Task: estimate the r2SCAN result for the Sr–N complex (Sr<sub>La</sub>–N<sub>O</sub>) in A-type La<sub>2</sub>O<sub>3</sub>.
Answer: trap level E<sub>t</sub> − E<sub>v</sub> (-1/-2) 1.80 eV

Task: estimate the r2SCAN with HSE06 band edges result for interstitial O in H-type La2Si2O7 [P-1].
Answer: trap level E<sub>t</sub> − E<sub>v</sub> (+2/+1) 0.50 eV, trap depth E<sub>c</sub> − E<sub>t</sub> (+2/+1) 6.34 eV, trap level E<sub>t</sub> − E<sub>v</sub> (+1/0) 1.23 eV, trap depth E<sub>c</sub> − E<sub>t</sub> (+1/0) 5.61 eV, trap level E<sub>t</sub> − E<sub>v</sub> (0/-2) 2.49 eV and trap depth E<sub>c</sub> − E<sub>t</sub> (0/-2) 4.35 eV

Task: estimate the HSE06 result for a P-for-Si substitution in HP2-SiS<sub>2</sub> (4e site (0.2, 0.13, 0.66)).
Answer: trap level E<sub>t</sub> − E<sub>v</sub> (+1/0) 2.55 eV, trap depth E<sub>c</sub> − E<sub>t</sub> (+1/0) 1.32 eV, trap level E<sub>t</sub> − E<sub>v</sub> (0/-1) 2.58 eV and trap depth E<sub>c</sub> − E<sub>t</sub> (0/-1) 1.28 eV

Q: What does DD-RSH-CAM give for the As vacancy in Ca<sub>3</sub>Al<sub>2</sub>As<sub>4</sub> [C2/c] (at (0.15, 0.09, 0.94), Wyckoff 8f) (remark: further charges may be stable)?
A: The trap level E<sub>t</sub> − E<sub>v</sub> (+3/+1) is 0.01 eV, the trap depth E<sub>c</sub> − E<sub>t</sub> (+3/+1) is 1.86 eV, the trap level E<sub>t</sub> − E<sub>v</sub> (+1/0) is 1.15 eV, the trap depth E<sub>c</sub> − E<sub>t</sub> (+1/0) is 0.71 eV, the trap level E<sub>t</sub> − E<sub>v</sub> (0/-1) is 1.35 eV and the trap depth E<sub>c</sub> − E<sub>t</sub> (0/-1) is 0.52 eV.

Task: estimate the DD-RSH-CAM result for interstitial N in YWN3 [C2/c] (remark: further charges may be stable).
Answer: trap level E<sub>t</sub> − E<sub>v</sub> (+3/+1) 1.19 eV, trap depth E<sub>c</sub> − E<sub>t</sub> (+3/+1) 2.55 eV, trap level E<sub>t</sub> − E<sub>v</sub> (+1/0) 1.82 eV, trap depth E<sub>c</sub> − E<sub>t</sub> (+1/0) 1.93 eV, trap level E<sub>t</sub> − E<sub>v</sub> (0/-1) 2.12 eV and trap depth E<sub>c</sub> − E<sub>t</sub> (0/-1) 1.62 eV

Q: What does DD-RSH-CAM give for a Cl-for-O substitution in titanite-type CaAlSiO<sub>4</sub>F (at (0.2, 0.43, 0.91), Wyckoff 8f)?
A: The trap level E<sub>t</sub> − E<sub>v</sub> (+1/-1) is 7.37 eV and the trap depth E<sub>c</sub> − E<sub>t</sub> (+1/-1) is 2.25 eV.

Task: estimate the HSE06 result for a F-for-O substitution in Dion–Jacobson CsBa<sub>2</sub>Ta<sub>3</sub>O<sub>10</sub> (Wyckoff position 2h (0.5, 0.5, 0.1)).
Answer: trap level E<sub>t</sub> − E<sub>v</sub> (+1/0) 3.38 eV and trap depth E<sub>c</sub> − E<sub>t</sub> (+1/0) 0.00 eV

Q: What does r2SCAN with HSE06 band edges give for Ta vacancy in TaRuAs [F-43m]?
A: The trap level E<sub>t</sub> − E<sub>v</sub> (+1/0) is 0.87 eV, the trap depth E<sub>c</sub> − E<sub>t</sub> (+1/0) is 0.46 eV, the trap level E<sub>t</sub> − E<sub>v</sub> (0/-1) is 0.92 eV, the trap depth E<sub>c</sub> − E<sub>t</sub> (0/-1) is 0.40 eV, the trap level E<sub>t</sub> − E<sub>v</sub> (-1/-2) is 0.95 eV and the trap depth E<sub>c</sub> − E<sub>t</sub> (-1/-2) is 0.38 eV.

Task: estimate the HSE06 result for a H interstitial defect in ZrW<sub>2</sub>O<sub>8</sub> [P2<sub>1</sub>3].
Answer: trap level E<sub>t</sub> − E<sub>v</sub> (+1/0) 4.02 eV, trap depth E<sub>c</sub> − E<sub>t</sub> (+1/0) 1.16 eV, trap level E<sub>t</sub> − E<sub>v</sub> (0/-1) 4.63 eV and trap depth E<sub>c</sub> − E<sub>t</sub> (0/-1) 0.56 eV

Q: What does PBE0 give for the Sr–Sr complex (Sr<sub>Hf</sub>–Sr<sub>Hf</sub>) in m-HfO<sub>2</sub> (remark: the host may rearrange around Sr_Hf–Sr_Hf(0); the host may rearrange around Sr_Hf–Sr_Hf(-2))?
A: The trap level E<sub>t</sub> − E<sub>v</sub> (0/-2) is 1.64 eV.

Task: estimate the r2SCAN+rVV10 with HSE06 band edges result for a Se-for-Te substitution in Cs<sub>2</sub>Te<sub>2</sub> [Pbam].
Answer: trap level E<sub>t</sub> − E<sub>v</sub> (0/-1) 1.54 eV, trap depth E<sub>c</sub> − E<sub>t</sub> (0/-1) 0.29 eV, trap level E<sub>t</sub> − E<sub>v</sub> (-1/-2) 1.75 eV and trap depth E<sub>c</sub> − E<sub>t</sub> (-1/-2) 0.08 eV

Q: What does r2SCAN+rVV10 with HSE06 band edges give for a C-for-S substitution in tungstenite (WS<sub>2</sub>) [P6<sub>3</sub>/mmc] (remark: further charges may be stable)?
A: The trap level E<sub>t</sub> − E<sub>v</sub> (0/-1) is 0.66 eV and the trap depth E<sub>c</sub> − E<sub>t</sub> (0/-1) is 0.92 eV.